First-principles data

We ran rev-vdW-DF2 on the outward O diffusion step at the Ti₅Si₃(0001) surface terminated by Si and Ti (surface coverage of 10.4 O atoms per nm², 5 per supercell, most weakly adsorbed atom going from its most favorable site no deeper than 2.15 Å to its most favorable surface site, the rest left on the surface) (remark: not checked against measurements; the saddle leads to a state with another adatom moved) and found that its effective barrier for the overall process, ZPE not included is 2.63 eV, its change in the energy barrier on including zero-point energy is 0 eV and its kinetic prefactor (300 °C) is 5.3e+12 s⁻¹.
We ran LAK on r2SCAN geometries on F-43m GaSb containing 5.5×10²⁰ cm⁻³ of P_Sb defects (3.12% of Sb sites) (ordered neutral dopants, r2SCAN+rVV10 lattice parameters of the pristine host, spin-orbit coupling neglected) (remark: not checked against measurements) and found that its scattering potential of the dopant for conduction electrons (product of cell volume and r.m.s. matrix element, wave vector change 0.89 Å⁻¹, 0.14 eV from the band edge) is 110 eV Å³.